1. gas-phase electron-impact dissociative ionization PI + e⁻ → P⁺ + I + 2e⁻: r2SCAN-D4//ωB97X-D3(BJ) (remark: not checked against measurements) 0 K thermochemical limit for the reaction 12.96 eV
2. InF⁻ formation by electron attachment to gas-phase InHF with loss of a neutral hydrogen atom: PBE0-D3(BJ)//ωB97X-D3(BJ) (remark: not checked against measurements) 0 K thermochemical limit for the reaction 0.41 eV
3. dissociative electron ionisation of an isolated ZnCl2(AsH3) molecule into ZnCl2⁺, neutral AsH3 and 2 outgoing electrons: r2SCAN-D4//ωB97X-D3(BJ) (remark: not checked against measurements) 0 K thermochemical limit for the reaction 11.58 eV
4. gas-phase dissociative ionization e⁻ + Mo(iPr)F5 → Mo(iPr)F4 + F⁺ + 2 e⁻: r2SCAN-D4//ωB97X-D3(BJ) (remark: not checked against measurements) 0 K thermochemical limit for the reaction 21.30 eV
5. the gas-phase dissociative ionization e⁻ + GaH(NMe2) → Ga(NMe2) + H⁺ + 2 e⁻: ωB97M-V//ωB97X-D3(BJ) (remark: not checked against measurements) 0 K thermochemical limit for the reaction 14.72 eV
6. gas-phase dissociative electron attachment e⁻ + phenol → OPh + H⁻: PBE0-D3(BJ)//ωB97X-D3(BJ) (remark: not checked against measurements) 0 K thermochemical limit for the reaction 2.97 eV
7. gas-phase dissociative electron attachment e⁻ + ZrCp → Zr + Cp⁻: CCSD(T)//ωB97X-D3(BJ) (remark: not checked against measurements; a ground state's spin is unsure; an atom's spin-orbit lowering may be too small) 0 K thermochemical limit for the reaction 2.22 eV
8. reaction (SiH3)2O(g) + e⁻ → SiH3(g) + SiH3O⁻(g): r2SCAN-D4//ωB97X-D3(BJ) (remark: not checked against measurements) 0 K thermochemical limit for the reaction 2.06 eV
9. the gas-phase dissociative ionization e⁻ + W(CO)4(CNMe) → W(CO)4⁺ + CNMe + 2 e⁻, CNMe: methyl isocyanide: B2GP-PLYP-D3(BJ)//ωB97X-D3(BJ) (remark: not checked against measurements) 0 K thermochemical limit for the reaction 10.58 eV
10. dissociative electron attachment to gas-phase GeBr2I2 yielding Br⁻ and GeBrI2: ωB97M-V//ωB97X-D3(BJ) (remark: not checked against measurements) 0 K thermochemical limit for the reaction -0.35 eV
11. gas-phase dissociative ionization e⁻ + n-C3F7 → CF3CF2CF⁺ (rearranged) + F + 2 e⁻, parent molecule: heptafluoropropyl radical: PBE0-D3(BJ)//ωB97X-D3(BJ) (remark: not checked against measurements) 0 K thermochemical limit for the reaction 13.61 eV
12. the gas-phase dissociative ionization e⁻ + ZnEt(OMe) → ZnEt⁺ + OCH3 + 2 e⁻: PBE0-D3(BJ)//ωB97X-D3(BJ) (remark: not checked against measurements) 0 K thermochemical limit for the reaction 10.42 eV
13. gas-phase electron-impact dissociative ionization ReI + e⁻ → Re⁺ + I + 2e⁻: CCSD(T)//ωB97X-D3(BJ) (remark: not checked against measurements; includes a large, rough spin-orbit shift; a ground state's spin is unsure) 0 K thermochemical limit for the reaction 9.60 eV
14. dissociative electron attachment to gas-phase InFBr yielding Br⁻ and InF: ωB97M-V//ωB97X-D3(BJ) (remark: not checked against measurements) 0 K thermochemical limit for the reaction -2.03 eV
15. the gas-phase dissociative ionization e⁻ + Mn(EtCp) → Mn⁺ + EtCp + 2 e⁻: PBE0-D3(BJ)//ωB97X-D3(BJ) (remark: not checked against measurements) 0 K thermochemical limit for the reaction 9.61 eV
16. dissociative electron attachment to gas-phase MoOF4 yielding O⁻ and MoF4: r2SCAN-D4//ωB97X-D3(BJ) (remark: not checked against measurements) 0 K thermochemical limit for the reaction 4.82 eV